{"formula": "orthorhombic TmPS", "sg": "Pnma", "case": "at 300 K", "xc": "r²SCAN", "frequency below which heat is carried (50%) [cm-1]": 71, "frequency below which heat is carried (90%) [cm-1]": 163}
{"formula": "ε-VO(PO4)", "sg": "Cc", "xc": "r²SCAN", "strongest Raman line [cm-1]": 1010, "strongest Raman line percent of area": 20, "strongest Raman line efficiency [×10⁻⁹ per cm per sr]": 630, "total Raman efficiency [×10⁻⁹ per cm per sr]": 3200, "mean electronic permittivity": 4.25}
{"formula": "monoclinic Pb2CdO2Cl2", "sg": "C2/m", "case": "electrons as charge carriers", "xc": "r²SCAN with spin–orbit coupling", "Seebeck coefficient at 300 K (doping 1e+18 per cm³) [μV/K]": -488, "Seebeck coefficient at 300 K (doping 1e+19 per cm³) [μV/K]": -293, "Seebeck coefficient at 300 K (doping 1e+20 per cm³) [μV/K]": -120, "Seebeck coefficient at 300 K (doping 1e+21 per cm³) [μV/K]": -23}
{"formula": "CaCO3-IIIb", "sg": "P-1", "case": "holes", "xc": "HSE06 with spin–orbit coupling", "Seebeck coefficient at 900 K (doping 1e+18 per cm³) [μV/K]": 797, "Seebeck coefficient at 900 K (doping 1e+19 per cm³) [μV/K]": 599, "Seebeck coefficient at 900 K (doping 1e+20 per cm³) [μV/K]": 401, "Seebeck coefficient at 900 K (doping 1e+21 per cm³) [μV/K]": 203}
{"formula": "hexagonal yttrium hafnium nitride (YHf3N4)", "sg": "P6_3/mmc", "xc": "r²SCAN", "vibrational free energy (50 K) [meV/atom]": 59, "vibrational free energy (100 K) [meV/atom]": 57, "vibrational free energy (200 K) [meV/atom]": 46, "vibrational free energy (298 K) [meV/atom]": 28, "vibrational free energy (600 K) [meV/atom]": -67, "vibrational free energy (1000 K) [meV/atom]": -248}
{"formula": "orthorhombic rubidium cobalt sulfide (Rb2Co3S4)", "sg": "Ibam", "xc": "r²SCAN and HSE06", "strongest infrared line [cm-1]": 308, "strongest infrared line's intensity [km/mol]": 593, "total infrared intensity [km/mol]": 1947, "highest polar longitudinal frequency [cm-1]": 356}
{"formula": "tetragonal LaAg2BiO2S2", "sg": "P4mm", "xc": "r²SCAN", "remark": "signs depend on the cell's orientation", "second-harmonic coefficient (d31) [pm/V]": 53.6, "second-harmonic coefficient (d33) [pm/V]": -10.4}
{"formula": "tetragonal barium terbium palladium oxide (BaTb2PdO5)", "sg": "P4/mbm", "xc": "r²SCAN", "remark": "without LO-TO splitting", "highest zone-center phonon [cm⁻¹]": 712}
{"formula": "CaF2", "sg": "Fm-3m", "measured": "electronic permittivity 2.06 (fluorite, above 10^12 Hz), refractive index 1.434 (fluorite, visible light); CaF2 (Fm-3m): size of the birefringence 0.0025 (evaporated film, from columnar microstructure, optic axis normal to film)", "xc": "r²SCAN", "electronic permittivity": 2.19, "ionic permittivity": 5.02, "refractive index": 1.48, "birefringence": 0.000, "reflectance below the gap": 0.038, "electronic polarisability [Å³ per formula unit]": 2.73}
{"formula": "cubic magnesium hafnium oxide (Mg2HfO4)", "sg": "Fd-3m", "xc": "r²SCAN", "nearest neighbours (Hf–O) [Å]": 1.96, "nearest neighbours (Mg–O) [Å]": 2.09}
{"formula": "tetragonal YOF", "xc": "r²SCAN", "mean linear thermal expansion at 300 K [ppm/K]": 13.0, "mean linear thermal expansion from 300 to 1000 K [ppm/K]": 14.3, "fully quasi harmonic thermal expansion at 300 K [ppm/K]": 14.1, "mean Gruneisen parameter at 300 K": 2.01, "thermal pressure at 300 K [MPa/K]": 5.2, "zero point swelling [% of volume]": 0.80}
{"formula": "monoclinic nickel platinum silicide (Ni3PtSi4)", "sg": "P2_1/m", "xc": "r²SCAN", "mean linear thermal expansion (100 K) [ppm/K]": 4.5, "mean linear thermal expansion (200 K) [ppm/K]": 8.1, "mean linear thermal expansion (300 K) [ppm/K]": 9.4, "mean linear thermal expansion (400 K) [ppm/K]": 9.9, "mean linear thermal expansion (500 K) [ppm/K]": 10.2, "mean linear thermal expansion (700 K) [ppm/K]": 10.5}